First-principles data

Mg$_{2}$CuN in #63 by DFT (r2SCAN) → plasma frequency 4.10 eV, root-mean-square Fermi velocity 6.56 ×10⁵ m/s, ρ·λ 21.5 ×10⁻¹⁶ Ω m², minimum unscreened plasma frequency 1.61 eV, largest principal value of ω$_{p}$ 5.62 eV, ρλ product along the best axis 12.7 ×10⁻¹⁶ Ω m²
Zr$_{4}$P$_{3}$S in #166 by DFT (r2SCAN) → average volume per atom 19 A^3/atom
Y$_{2}$Fe$_{3}$Ge$_{5}$ in #72 by DFT (r2SCAN) → volume dependence of the magnetic moment, ∂ln m/∂ln V 2.03, hydrostatic bulk modulus 97.0 GPa
Sr$_{4}$Sn$_{4}$O$_{11}$ in #6 by DFT (r2SCAN) → hole mass 15° off the c-axis 0.79 m₀, m$_{h}$* (15° from a*) 0.91 m₀, hole eff. mass (b direction) 5.7 m₀
BaPdPtAs$_{2}$ in #139 by DFT (r2SCAN) → Ba 5d PDOS at E$_{F}$ (states/eV/Ba atom) 0.27, Pd 4d PDOS at E$_{F}$ (states/eV/Pd atom) 0.23, Pt 5d PDOS at E$_{F}$ (states/eV/Pt atom) 0.34, As 4s PDOS at E$_{F}$ (states/eV/As atom) 0.047, As 4p PDOS at E$_{F}$ (states/eV/As atom) 0.43
Ba$_{2}$SrCu$_{2}$HgO$_{6}$ in #123 by r2SCAN+U → O 2p electron count per atom (filled states) 5.3, DOS-weighted average of E − E$_{VBM}$ over occupied O 2p states -2.45 eV
Pd$_{2}$PtGa in #127 by DFT (r2SCAN) → minimum palladium–gallium bond distance d$_{min}$ 2.52 Å, minimum platinum–gallium bond distance d$_{min}$ 2.70 Å
Tm$_{6}$UO$_{12}$ in #148 by DFT (r2SCAN) → 15 component of the elastic stiffness tensor in Voigt notation 6.9 GPa
Ba2InTaS6 in P21/c by r2SCAN+rVV10 → effective mass of electrons 0.52 m₀
TiMn$_{2}$Fe in #216 by DFT (r2SCAN) → −ε$_{1}$/ε$_{2}$ at 633 nm 0.03, percentage of solar radiation absorbed by an opaque slab 37 %, luminous transmittance of a 10 nm thick film 15 %, mean imaginary dielectric constant ε₂ due to interband transitions at wavelengths of 800 to 2500 nm 54
YMg$_{2}$Au$_{4}$Sn in #166 by DFT (r2SCAN) → average partial charge on yttrium by Bader partitioning 1.82 e, average partial charge on magnesium by Bader partitioning 1.60 e, average partial charge on gold by Bader partitioning -1.36 e, average partial charge on tin by Bader partitioning 0.43 e
C14H19BrO4 in P21 by r2SCAN+rVV10 shifted to the HSE06 gap → refractive index in the long-wavelength limit 1.64, ε$_{∞}$ 2.67, RI at 589 nm 1.65, Δn (long-wavelength limit) 0.055, Δn at 589 nm 0.058, Abbe number 64